First-principles data

DFT-LDA run on ZnGeSe₂, isolated sheet, on the lattice of CdGeSe2 (remark: doubtful) finished: ionization potential (IP) = 6.30 eV
WC run on TiHfRu2N2 [P4mm] (remark: doubtful: it includes the strain energy of another functional's geometry) finished: ΔHf = -0.16 eV/atom
MACE-MPA-0 (machine-learned potential) run on ordered Cs₀.₅Rb₀.₅Cl [No. 164], +3% biaxial strain in the (0001) plane, other dimensions held finished: E_strain = 4.270 meV atom⁻¹, average in-plane stress (σxx + σyy)/2 (tensile > 0) = 0.541 GPa
DFT (PBE) run on tantalum vanadium sulfide (TaVS₅) [No. 107], at 1.5 GPa finished: cell volume per atom = 30.5 Å³ per atom